[PET-OMAD-S (machine-learned potential)] Ca4Al2N (I41/amd), (110) surface, 8.5 Å film: surface energy σ = 0.86 J/m2
[r2SCAN+rVV10] NbMo3Se6Te2 (P3m1): near-Fermi-level density of states (DOS, window half-width ≈ 0.4 eV) = 0.249 states/eV per atom
[r2SCAN+rVV10] Sc2Au2Zn3 (C2/m): V/N = 17.3 Å^3/atom
[HISS] Ba4Bi2O (I4mm): calculated energy band gap = 1.29 eV
[PET-OMat-S (machine-learned potential)] Cu5CoPt2Ni6 (Cm): θ_D from elastic constants = 343.5 K
[DFT (PBEsol)] HfCrFeAl (F-43m), (1 1 0) face, 6.5 Å film: WF = 4.43 eV
[TASK] Rb2NaMnH6 (P-3m1), (11-20) face, 8.9 Å film: max. atomic spin moment m_s = 3.829 μ_B
[HSE12] SnSSe, Bi substituting for S in a sheet, 1 in 12 (remark: doubtful): EA = 5.23 eV
[r2SCAN meta-GGA] Pd5Sn (Cmme), (1 1 0) face, 4.5 Å film: near-Fermi-level density of states (DOS, window half-width ≈ 0.2 eV) = 0.907 states/eV per atom
[r2SCAN meta-GGA] WRuCoSi3 (Pmm2): V/N = 14.6 Å^3/atom
[r2SCAN meta-GGA] Zr2BTe (P63/mmc), neutral Te vacancy, 32-atom cell, from the pure elements: ΔE_f = 3.38 eV
[HSE06+BSE] montroydite (mercury oxide) (Pnma): E_b (lowest direct exciton) = 0.359 eV
[r2SCAN meta-GGA] Ba2AuSi (R3m), neutral Si antisite on the Au site, 28-atom cell: near-Fermi-level density of states (DOS, window half-width ≈ 0.4 eV) = 0.596 states/eV per atom
[mBEEF] Ti2MnIr2NiAl2 (P-4m2), Au replacing Ir (site 1 of 2), 1 in 8 (remark: doubtful: it includes the strain energy of another functional's geometry): substitution energy = 1.32 eV
[rev-vdW-DF2] Nb3Pd, (010) film, about 9 Å thick ({110} on the underlying cubic axes): WF = 4.72 eV
[HSE06 hybrid DFT] Pb3Cd3S4Se2 (Cm), In replacing Cd (next to 4 S), 1 in 9 (remark: doubtful: it includes the strain energy of another functional's geometry): substitution energy = 0.94 eV